First-principles data

With r²SCAN, we obtain for intermetallic Ni2CuPb [Fm-3m] an E_form of 0.19 eV per atom.